DFT results

## LiAlW2O8 (P2), -2.25% biaxial strain in the (100) plane
PET-OMAD-S (machine-learned potential) results
strain energy: 9.209 meV/atom
avg. in-plane stress (+ = tension): -6.451 GPa

## ordered W0.5Mo0.5O3 (No. 191)
DFT-LDA results
remark: doubtful: the gap is so narrow that the bands may be inverted
hole effective mass m_h* harmonically averaged over directions: 1.880 mₑ

## AlBP2 (No. 187)
HSE06@PBE results
calculated E_g^dir: 1.583 eV

## Ru2NbTi (No. 123)
GGA-PBE results
remark: doubtful: it includes the strain energy of another functional's geometry
ΔE_f: -0.44 eV per atom

## AlGa2InO6 (No. 146)
HSE06@PBE results
calculated E_g^dir: 4.091 eV

## TiZrCa2O6 (No. 123)
LDA+U results
remark: doubtful
hole effective mass m_h* harmonically averaged over directions: 1.228 mₑ

## CdSnS2 (No. 123)
DFT-LDA results
ΔE_f: -0.68 eV per atom

## ZnCd2S2Se (No. 119), (001)-plane biaxial strain: +1%
Stillinger-Weber (force field) results
remark: without LO-TO splitting
maximum zone-center phonon frequency (no LO-TO splitting): 427 cm-1

## ordered Ge0.5Si0.5O2 (No. 113)
GGA-PBEsol results
effective mass of electrons: 0.35 mₑ

## Nb3MoS4Se4 (Pm)
PBE+D3(BJ) results
mean bond length between the Nb site and its 6 nearest neighbours: 2.522 angstrom

## cubic barium zirconate (No. 221), +2.4% axial strain along [111] at fixed cross-section
revPBE results
lowest ω_opt(Γ) (< 0 if imaginary): 61.12 cm-1

## SnSi5C6 (No. 8)
PET-OMAD-S (machine-learned potential) results
volume per atom: 11.2 A^3/atom

## Ti2VMoSe8 (No. 10)
r²SCAN results
calculated E_g: 0.00 eV

## WHfSi4 (No. 22)
GGA-PBEsol results
average DOS within approximately ±0.2 eV of the Fermi level: 0.297 states/eV per atom

## Cu2BaSe2 (No. 139)
r²SCAN results
elastic constant C33: 99.69 GPa
elastic constant C44: 13.27 GPa
isotropic Poisson ratio (VRH): 0.346
longitudinal acoustic velocity (polycrystalline average): 3.725 km/s
S-wave velocity of the polycrystalline material: 1.806 km/s
θ_D^el: 216.5 K

## ordered Ga0.5Al0.5P (No. 156)
SevenNet-l3i5+D3(BJ) (machine-learned potential) results
volume per atom: 20.2 A^3/atom

## AlSb (aluminum antimonide)
r²SCAN results
calculated E_g: 1.51 eV
experiment: band gap = 1.6 eV (300 K)

## Si4Sb3Br3 (No. 11)
DFT-LDA results
calculated E_g: 0.00 eV

## ordered Ta0.4Nb0.6N (No. 166)
r²SCAN results
lattice constant a: 3.119 angstrom
lattice constant c: 38.22 angstrom
calculated density: 10.99 g cm⁻³
⟨d_NN⟩: 2.192 angstrom

## Al3SbAs2 (No. 156)
DFT-LDA results
lowest ω_opt(Γ) (< 0 if imaginary): 53.97 cm-1

## Zr2LaNaO6 (No. 44), +3.6% biaxial strain parallel to (001), zero out-of-plane strain
GGA-PBEsol results
⟨d_NN⟩: 2.178 angstrom
min. La–1NN distance: 2.393 angstrom
distance from lanthanum to the furthest atom in its first coordination sphere: 2.479 angstrom

## Mg3H4O5 (No. 164)
PBE0@PBE results
calculated E_g: 6.79 eV

## ordered KCl0.5Br0.5 (No. 123)
SCAN results
hole effective mass m_h* harmonically averaged over directions: 1.441 mₑ

## monoclinic Ni4B3
GGA-PBE results
average DOS within approximately ±0.4 eV of the Fermi level: 0.411 states/eV per atom